Computed values

Within HSE06, Ba2LaRuO6 (space group P-1, No. 2) (+1% equibiaxial strain in (100)) (remark: not the ground state) is found to have a maximum distance from Ba to its first-shell neighbors of 3.305 Å and a lattice strain Δd/d0 of the (100) planes of -1.026 %.

Within r2SCAN, Ba2HgO2Br2 (space group C2/m) (+2.4% uniaxial strain along [001]) is found to have a maximum distance from Ba to its first-shell neighbors of 2.654 Å and an average lateral strain of -0.595 %.

Ba2MgInZn2Ga4 (space group C222, No. 21) (-1% equibiaxial strain in (001)) was studied in r2SCAN, where its maximum distance from Ba to its first-shell neighbors equals 3.618 Å and its lattice strain Δd/d0 of the (001) planes equals 0.669 %.

Ba5P4 (space group Cmce, No. 64) (-1.5% equibiaxial strain in (001)) was studied in r2SCAN, where its maximum distance from Ba to its first-shell neighbors equals 3.997 Å and its lattice strain Δd/d0 of the (001) planes equals 0.890 %.

Within r2SCAN, BaTaNbO6 (space group Cm, No. 8) (uniaxially strained by +1.5% along [001]) is found to have a maximum distance from Ba to its first-shell neighbors of 2.740 Å and an average lateral strain of -0.234 %.

Within r2SCAN, BaSr2CaO4 (space group Cmmm, No. 65) (-2.4% equibiaxial strain in (001)) is found to have a maximum distance from Ba to its first-shell neighbors of 2.674 Å and a lattice strain Δd/d0 of the (001) planes of 1.848 %.

Within r2SCAN, Ba2SrPbSe4 (space group P2/m, No. 10) (+0.75% equibiaxial strain in (001)) is found to have a maximum distance from Ba to its first-shell neighbors of 3.290 Å and a lattice strain Δd/d0 of the (001) planes of -0.722 %.

Ba4SeTe3 (space group Pmmm, No. 47) (at 6 gigapascals) was studied in r2SCAN, where its maximum distance from Ba to its first-shell neighbors equals 3.412 Å and its relative volume change equals -12.85 %.

Within r2SCAN, BaIn2 (space group Imma) is found to have a maximum distance from Ba to its first-shell neighbors of 4.382 Å.

Within r2SCAN, BaSr3Co2Pd2N2 (space group Fmmm, No. 69) (-0.5% equibiaxial strain in (010)) is found to have a maximum distance from Ba to its first-shell neighbors of 2.817 Å and a lattice strain Δd/d0 of the (010) planes of 0.279 %.

Ba2Sr3Pd (space group Immm, No. 71) was studied in r2SCAN, where its maximum distance from Ba to its first-shell neighbors equals 4.808 Å.

Ba2SnPbO6 (space group C2/m, No. 12) (uniaxially strained by -1% along [100]) was studied in HSE06, where its maximum distance from Ba to its first-shell neighbors equals 3.225 Å and its average lateral strain equals 0.266 %.